Formula, Theory, Remark, Lowest hopping diffusion barrier [eV]
single Mo adatom on Cu(111) with Pt in a quarter of its top layer, r2SCAN+rVV10, not checked against measurements; the added element's arrangement is assumed, 0.173